| Crystal | System | Method | Remark | Peak cross-section of the O K-edge absorption (1st of 3 peaks) [Mb] | Peak cross-section of the O K-edge absorption (2nd of 3 peaks) [Mb] | Peak cross-section of the O K-edge absorption (3rd of 3 peaks) [Mb] |
|---|---|---|---|---|---|---|
| amorphous InGaZnO$_4$ (a-InGaZnO$_4$) | O atom (neighbours Ga at 1.91 Å (which has 4 O), Ga at 1.96 Å (5 O), Ga at 1.97 Å (3 O), In at 2.47 Å (6 O); 3.25 Å from the defect) at an O vacancy (charge 0; the missing O was bonded to 1 Ga and 3 Zn; nearest metals Ga at 1.5 Å, Zn at 1.5 Å, Zn at 2.6 Å, Zn at 2.7 Å and Ga at 3.6 Å), broadened by 1 eV, energy scale aligned to the experimental peak of ZnO | LAK with a full core hole on r²SCAN geometries | not checked against measurements; a learned potential made the glass | 1.05 | 0.84 | 0.83 |